DFT results

Crystal, Symmetry, Case, Method, Remark, Result
Fe3B, I-42m, -, PET-OMat-S (machine-learned potential), -, cell volume per atom 10 Å3/atom
trigonal Zn₅MgSe₂Te₄, P3m1, "+2.25% uniaxial strain along [1-100], other dimensions held", r²SCAN, -, E_strain 3.234 meV per atom; uniaxial stress σ (positive in tension) 1.738 GPa
monoclinic Ca₄Mg₂As₂BiSb, Cm, -, r²SCAN, -, calculated smallest valence-to-conduction band gap at the same k-point 1.364 eV
tetragonal Ag₂TaHf₅, P4̄m2, -1.2% uniaxial strain along [001], GGA-PBEsol, -, calculated band gap 0.0 eV
rhombohedral Cu₆Co, R3̄m, -, GGA-PBEsol, -, cell volume per atom 11 Å3/atom
tetragonal Re₂LaB₂, I4/mmm, -, r²SCAN, -, density of states within about 0.2 eV of the Fermi energy 0.435 states/eV per atom
tetragonal AlCu₂Ti₃, P4/mmm, -, GGA-PBEsol, without LO-TO splitting, maximum zone-center phonon frequency (no LO-TO splitting) 323 cm⁻¹
tetragonal rutile VO₂, -, -, HLE17, -, density of states within about 0.4 eV of the Fermi energy 0.441 states/eV per atom; spin polarization P close to the Fermi level 100 %; maximum local spin moment 1.303 μB